First-principles data

Sc2Mg3Si3 (P63/mcm) | DFT (r2SCAN) | magnetization M 0.00 Bohr magnetons per atom